First-principles data

Within r²SCAN+SOC, NbP2 (space group C2/m) is found to have an energy of formation of -0.77 eV per atom. Within LDA, MoAg8 (space group I4/mmm, #139) (remark: doubtful: the run may have ended in a false, metastable or unconverged electronic or spin state) is found to have a density of states within about 0.2 eV of the Fermi level of 0.948 states/eV per atom and a largest spin moment on one atom of 0.000 μB. Within LDA, SrHOI (space group P63mc, #186) (pressure: 6 GPa) is found to have a computed band gap of 3.84 eV. SbTeS2 (space group P1) was studied in rVV10, where its density equals 4.589 g/cm³, its mean distance to the nearest neighbour equals 2.518 Å, its lattice constant a equals 4.192 Å, its lattice constant b equals 6.462 Å, its lattice constant c equals 8.710 Å and its mean distance from the Sb site to its 3 nearest neighbours equals 2.616 Å. MgCd3Hg2Te6 (space group P3m1) was studied in r²SCAN, where its lattice constant a equals 4.628 Å, its lattice constant c equals 22.73 Å, its density equals 6.020 g/cm³, its mean distance to the nearest neighbour equals 2.832 Å, its shortest distance from Hg to its first shell of neighbours equals 2.841 Å and its longest distance from Hg to its first shell of neighbours equals 2.854 Å. TiCr2SiC4 (space group P3m1, #156) was studied in BEEF-vdW, where its energy of formation equals 0.16 eV per atom. Sb2Se2Te (space group R3m, #160) (uniaxial strain ε = +0.5% along [0001]) was studied in HSE06+D3(BJ), where its computed band gap equals 0.46 eV. MoCd4 (space group Im-3m, #229) was studied in PBEsol+DMFT, where its largest lasting moment of a d shell in the paramagnet equals 2.256 μB and its largest instantaneous moment of a d shell equals 2.675 μB. Within r²SCAN, Pb2HfTiO6 (space group Imm2, #44) (pressure: 4 GPa) is found to have a computed band gap of 2.02 eV. Within r²SCAN+D3(BJ)-ATM, AgCuMgSnTe4 (space group I-4) (-1% uniaxial strain along [001]) is found to have a computed smallest direct gap of 0.401 eV. Ti2V (space group Cmcm) was studied in HSEsol+SOC, where its computed band gap equals 0.00 eV. SrAg2Al2 (space group I4/mmm) was studied in PET-MAD-S 1.6 (machine-learned potential) (remark: without LO-TO splitting), where its top optical phonon equals 302 cm⁻¹. Within PET-OMat-S (machine-learned potential), CuAu2In (space group P4/mmm) is found to have an energy of formation of -0.09 eV per atom. Cd2CuZnO4 (space group P-42m) was studied in PBEsol, where its bulk modulus equals 73 GPa. MgSc2HfO6 (space group R3, #146) was studied in HSE06 (remark: doubtful: it includes the strain energy of another functional's geometry), where its energy of formation equals -3.48 eV per atom. Al2PtPd (space group P4/mmm, #123) was studied in MACE-MPA-0 (machine-learned potential) (remark: without LO-TO splitting), where its top optical phonon equals 325 cm⁻¹.